Simulation summary

- KGeTe<sub>3</sub> [P-1, no. 2], (0 0 1) surface plane, 13.0 Å thick: N12 (remark: doubtful: it includes the strain energy of another functional's geometry) surface formation energy 0.16 J/m^2
- HfTiS2Se2 [Pm], sheet, 1 layer: r2SCAN+rVV10 ionization energy 5.88 eV
- YAlN<sub>2</sub> [Pna2<sub>1</sub>, no. 33], (0 1 0) surface plane, 7.0 Å thick: DFT-PBEsol ionization energy 4.03 eV
- La<sub>2</sub>W<sub>2</sub>O<sub>9</sub> [P-1, no. 2], bismuth substituting for tungsten (5-fold site), sublattice concentration 1/4: AM05 cell spin magnetic moment 0.999 μ_B, highest spin moment of any atom 0.430 μ_B